Formula	Symmetry	System	Theory	Remark	Result
IrCo2Ga3	No. 123	-	PET-OMat-S (machine-learned potential)	without LO-TO splitting	top zone-centre optical mode 257 cm-1
KHg2	Imma	(110) surface, 8.6 Å film	DFT-PBEsol	-	E_surf 0.3 J/m²